DFT results

Task: estimate the DFT (PBEsol) result for monoclinic SnGe7C4 in #5 (remark: doubtful: the cell and its end members may not have kept one structure).
Answer: energy of mixing ΔE_mix (reference states: Ge2C and Sn2C, both in space group I-4m2) 20.88 meV/atom